With r2SCAN meta-GGA, we obtain for tetragonal PtAg3Co3Rh (P-4m2) a ΔHf of 0.2 eV atom⁻¹. Calculations on monoclinic antimony(III) sulfide (P2_1/m) with MACE-MPA-0+D3(BJ) (machine-learned potential) yield a ΔHf of -0.3 eV atom⁻¹. In experiments on Sb2S3 (orthorhombic, Pnma), the formation enthalpy is -158 kJ/mol.